Simulation summary

Q: What does r2SCAN+rVV10 give for an isolated Au adatom on Ag(111) under 3% biaxial compressive strain (remark: this method missed its lab check on metal adatoms)?
A: The adsorption energy from the free atom (negative if bound) is -2.943 eV.

Q: What does PBEsol give for an isolated Mg adatom on W(100) (remark: the same calculation in r2SCAN+rVV10 missed its lab check on metal adatoms)?
A: The adsorption energy from the free atom (negative if bound) is -2.509 eV.

Task: estimate the PBEsol result for an isolated Al atom adsorbed on the basal plane of single-layer 1T-PtSe₂ (remark: the same calculation in r2SCAN+rVV10 missed its lab check on metal adatoms).
Answer: adsorption energy from the free atom (negative if bound) -2.250 eV

Task: estimate the rev-vdW-DF2 result for an isolated P adatom on single-layer hexagonal BN (remark: not checked against measurements; functionals disagree on its spin).
Answer: adsorption energy from the free atom (negative if bound) -0.154 eV